1. Cu(111) (clean surface), ordered monolayer of the amine C4H11N (R-NH2 → RNH2*, R = butyl), coverage 5.21 molecules nm⁻², 2 per surface cell: BEEF-vdW on rev-vdW-DF2 geometries (remark: not checked against measurements) substrate work function before coating 4.99 eV